Calculated properties

With HSE06, we obtain for the Ga3P2As (010) surface (Cc) (11.7 Å thick) an average nearest-neighbor distance of 2.363 Å, a film thickness measured between the outermost atomic centers of 10.29 Å and a shortest interatomic contact of 2.320 Å.
Calculations on the TaMoO4 (100) surface (Cmmm) (10.4 Å thick) with r2SCAN yield an average nearest-neighbor distance of 1.962 Å, a film thickness measured between the outermost atomic centers of 9.659 Å and a shortest interatomic contact of 1.885 Å.
With PBEsol, we obtain for the TiMnRhCo (110) surface (F-43m) (6.3 Å thick) an average nearest-neighbor distance of 2.492 Å, a film thickness measured between the outermost atomic centers of 4.410 Å and a shortest interatomic contact of 2.392 Å.
With r2SCAN, we obtain for the Ga2AlN2As (100) surface (Imm2) (5.1 Å thick) an average nearest-neighbor distance of 1.990 Å, a film thickness measured between the outermost atomic centers of 4.530 Å and a shortest interatomic contact of 1.871 Å.